[LDA] Ag2 Cu1 Fe1 [P4/mmm] (remark: doubtful: it includes the strain energy of another functional's geometry): formation energy = 0.32 eV per atom
[r2SCAN+D3(BJ)] Ba3Ca2Bi2O2 [P-4m2] (remark: doubtful: it includes the strain energy of another functional's geometry): formation energy = -1.89 eV per atom
[LAK] Co1 Mo2 Ta3 [P4/mmm] (remark: doubtful: it includes the strain energy of another functional's geometry): formation energy = -0.06 eV per atom
[GGA-PBEsol] In4 Mn1 [Im-3m]: formation energy = 0.03 eV per atom